Computed values

H_i in a-In-Ga-Zn-O (In:Ga:Zn = 3:2:1), mean value for oxygen positions surrounded by 1 In, 1 Ga and 1 Zn by r2SCAN (remark: a learned potential made the glass; not checked against measurements) → energy relative to the average O site, charge +1 -0.21 eV
otherwise H-covered Si(001)-2×1, band of the symmetric Ge-H stretch of GeH3 bonded to Ge (one mode per cell) at the reacting site before the step GeH3* → GeH* + H2(g) (at the two atoms of one dimer (Ge-GeH3 and Ge-H)), 2.4 nm² cell by r2SCAN+rVV10 → mean internuclear distance r of the bonds taking part in the stretch 1.529 angstrom, bond-projected interatomic force constant in Cartesian coordinates 15.8 eV/Å²
BH3 adsorbed on bare Ge(100), with buckled dimers (p(2×2)), coverage 0.78 per nm², intact by r2SCAN+rVV10 → q_ads (Bader, net) -0.32 e, vacuum-level change caused by the adsorbate 0.16 eV
cubic hafnium(III) nitride (HfN) (Fm3̄m, no. 225), nickel substituting for nitrogen (Ni_N), chemical potentials bounded by the elemental phases or spontaneous vacancy formation, competing compounds not considered by r2SCAN (remark: not checked against measurements) → dissolution energy of Ni from bulk Ni (Hf-rich) 1.48 eV, dissolution energy of Ni from bulk Ni (N-rich) 2.36 eV
amorphous In-Ga-Zn-O (In:Ga:Zn = 5:1:6), Zn atom (bonded to 4 O; 3.04 Å from the defect) at interstitial H (charge +1; as a hydroxyl; nearest metals In at 2.5 Å, In at 2.7 Å, In at 2.7 Å, Zn at 2.8 Å and Zn at 3.0 Å) by r2SCAN (remark: not checked against measurements; a learned potential made the glass; without the cell's charged background, about 0.2 eV higher per unit of positive charge; with the core hole its sign may differ) → Zn 1s BE shift (initial state only) vs. mean Zn BE of the defect-free film 0.32 eV, initial-state ΔBE(Zn 1s) vs. the same atom without the defect 0.10 eV
non-crystalline InGaZnO₄ formed by cooling at 3 kelvin per picosecond, O atom (neighbours Ga at 1.88 Å (which has 4 O), Ga at 1.90 Å (4 O), In at 2.24 Å (5 O), Zn at 2.45 Å (5 O)), no defects, quench #1, broadening = 1 eV, energy calibrated to expt. ZnO peak by r2SCAN with a full core hole (remark: such values missed their lab check; a learned potential made the glass) → O K-edge XANES onset energy at σ = 0.25 Mb 532.43 eV, normalized first moment of the O K-edge XAS spectrum over 528–548 eV 538.61 eV, energy position of peak 1 of 2 in the O K-edge X-ray absorption near-edge structure 534.0 eV, absorption peak position E_peak at the O K edge (peak 2 of 2) 542.6 eV
5-atom tantalum cluster supported on monolayer HfS₂ in the 1T phase, unreacted on the surface by rev-vdW-DF2 (remark: the same calculation in r2SCAN+rVV10 missed its lab check) → energy of the heaped or upright form less the flat-lying form -1.01 eV
product complex of the gas-phase reaction Ti(N(CH3)2)4 + Si(OH)(NH2)3 → Ti(OSi(NH2)3)(N(CH3)2)3 + HN(CH3)2, singlet; second reactant: a molecular model of a silanol on nitride; surface modeled: silicon nitride by PBE0-D3(BJ)//ωB97X-D3(BJ) (remark: not checked against measurements) → enthalpy relative to the separated reactants at 298 K -119.0 kJ/mol
Sn(NMe2)4 adsorbed on bare RuAl(110), not dissociated, surface concentration 1.00E14 cm-2 by r2SCAN+rVV10 (remark: partly dissociated, with a bond stretched by over 18%; at best metastable, as a reacted form is lower in r2SCAN+rVV10) → shortest bond from adsorbate Sn to surface Ru 2.92 angstrom, shortest bond from adsorbate Sn to surface Al 2.89 angstrom, shortest bond from adsorbate C to surface Ru 2.51 angstrom, shortest bond from adsorbate N to surface Ru 2.14 angstrom, shortest bond from adsorbate H to surface Ru 1.92 angstrom, largest change in tin-nitrogen bond length on adsorption 0.395 angstrom
α-cristobalite SiO2(101) with 4.9 single silanols per nm², O atom (in C3H9OSi; bonded to C and Si; accepting an H bond from O) of the adsorbed product of the step O-SiMe3* + H2O2 → O-SiMe2(OMe)* + H2O (earlier: SiMe3(NMe2) binds at O-H and loses NMe2 as HNMe2), coverage 0.61 per nm² by HSE06 ΔSCF on r2SCAN+rVV10 geometries (remark: its lab check passed, but had no case like this; the product may have lower forms) → O 1s binding energy (referenced to the vacuum level of the adsorbate-free surface, calibrated to one measured line) 538.17 eV, O 1s relative binding energy (substrate line set to zero) 0.22 eV
the reaction SiHI* → SiI* + H* on Ni/Si-terminated NiSi(010) (axes b < a < c) by optB88-vdW//rev-vdW-DF2 (remark: the same calculation in rev-vdW-DF2 missed its lab check) → activation energy from the adsorbed reactant 0.47 eV
single Ga atom inserted into an amorphous SiN:H network with 20 at.% H, charge state q = +1, arithmetic mean over cells by r2SCAN (remark: not checked against measurements; the glass is a bond-switching model; a lower path may be missing; the guest binds to a flaw of the glass in some cells) → activation barrier for moving 10 Å from the ground-state site 2.19 eV
gas-phase dissociation InMeF2⁻ → InF2 + CH3⁻ by ωB97M-V//ωB97X-D3(BJ) (remark: not checked against measurements) → fragmentation energy at 0 K 4.08 eV
amorphous In-Ga-Zn-O (In:Ga:Zn = 1:3:2), O atom (bonded to 2 Ga and 1 Zn at 1.85 to 1.88 Å), pristine, quenched model 4 by HSE06 on r2SCAN geometries (remark: such values missed their lab check; a learned potential made the glass) → ¹⁷O NMR quadrupolar coupling parameter C_Q 6.16 MHz
the Ni vacancy on Al-terminated CsCl-type NiAl(111), ideal cut, lowest-energy termination by PBEsol + transition-state theory with r2SCAN vibrations (remark: the same calculation in r2SCAN missed its lab check on pure metals' adatoms; this ideal face wouldn't be stable in equilibrium) → log10 D of the defect itself, not weighted by its concentration, in cm²/s at 300 °C -17.7, lg(δD) for surface mass transport, δD in cm³/s, T = 100 °C, stoichiometric crystal -48.0, lg(δD) for surface mass transport, δD in cm³/s, T = 300 °C, stoichiometric crystal -34.0, lg(δD) for surface mass transport, δD in cm³/s, T = 400 °C, stoichiometric crystal -30.2
helium–cobalt neutral-atom pair in isolation, lowest-energy state found, separate α and β spatial orbitals by scalar-relativistic r2SCAN → S² expectation value at an internuclear distance of 1.2 Å 1.21, S² expectation value at an internuclear distance of 1.3 Å 1.38, S² expectation value at an internuclear distance of 1.4 Å 3.76, S² expectation value at an internuclear distance of 1.5 Å 3.76, S² expectation value at an internuclear distance of 1.6 Å 3.76, S² expectation value at an internuclear distance of 1.8 Å 3.75
Al2O3, recoiling O atom, corundum structure, bonded to 4 Al, 190-atom cell at 0 K, kicked along [1 -0.64 -0.36 -0.5], 54° from pointing at a bonded neighbour, on a line that passes 0.7 Å from the O atom 2.6 Å ahead by r2SCAN molecular dynamics (remark: not checked against measurements) → stored energy of the relaxed damage for a recoil energy of 32.6 eV 11.45 eV, stored energy of the relaxed damage for a recoil energy of 35.7 eV 11.44 eV
H migration in bulk Rh by RPBE (remark: the same calculation in r2SCAN missed its lab check) → energy of substitutional H relative to the lowest-energy H configuration there 1.29 eV, relative stability of the H interstitial (energy above the lowest-energy H state there) 0.00 eV
reaction Mo((CH3)3CN)2(N(CH3)2)2* → Mo((CH3)3CN)2(N(CH3)2)* + N(CH3)2* on Si-terminated hexagonal MoSi2(10-11) by RPBE//rev-vdW-DF2 (remark: the reactant is unbound in this method, so this means little) → activation energy from the adsorbed reactant 0.00 eV
Ru (P63/mmc), I on Ru's site by RPBE + defect scattering theory → orientationally averaged specific residual resistivity (dilute limit) 9.93 μΩ cm per at.%
Si₀.₅Ge₀.₅(100)-(2×1), with one H on each dimer atom, etch step (*Ge)2(*SiH)GeF + HF(g) → (*Ge)(*SiH)GeF2 + *GeH (HF breaking the Ge-Ge back bond), 1.22 nm² supercell by r2SCAN+rVV10 (remark: one random arrangement of the alloy) → ZPE correction to the activation energy from the adsorbed state -0.14 eV, change in zero-point energy from the separated reactants to the transition state -0.06 eV, zero-point energy correction to the pre-reaction adsorption energy 0.08 eV, change in zero-point energy from the separated reactants to the product 0.00 eV
zinc monoxide (ZnO), fluorine substituting for oxygen (F_O), defects of charge +1 at 1 × 10²⁰ cm⁻³, no scattering by free electrons or holes by HSE06 (partly with r2SCAN force constants) + T-matrix and Boltzmann transport (remark: the same calculation in r2SCAN missed its lab check on dopants that give free carriers; the defect's scattering is probably a little low) → κ_lat perpendicular to c at room temperature 44.7 W/(m K), κL ∥ c at room temperature 44.8 W/(m K)
the gas-phase ion-pair formation e⁻ + ClF4 → ClF3⁺ + F⁻ + e⁻ by B2GP-PLYP-D3(BJ)//ωB97X-D3(BJ) (remark: not checked against measurements) → 0 K thermochemical threshold energy 9.62 eV
clean TiN (100) facet, reaction Mo(NtBu)2(NMe2)2 → Mo(NtBu)2(NMe2)* + NMe2* (Mo(NtBu)2(NMe2)2 = bis(tert-butylimido)bis(dimethylamido)molybdenum) at a full inhibitor layer of bis(dimethylamino)dimethylsilane (bound by SiMe2(NMe2)2 → SiC4H12N* + C2H6N*; 1.1 per nm²), less one molecule per cell,, 1.78 nm² slab cell, gas phase at 10 Pa by transition-state theory on rev-vdW-DF2//r2SCAN+rVV10 (remark: not checked against measurements; an unconfirmed saddle; with estimated vibrations) → lg(r_net / s⁻¹) per site, competing pathways excluded, T = 150 °C -7.0, lg(r_net / s⁻¹) per site, competing pathways excluded, T = 250 °C -3.2, lg(r_net / s⁻¹) per site, competing pathways excluded, T = 350 °C -0.9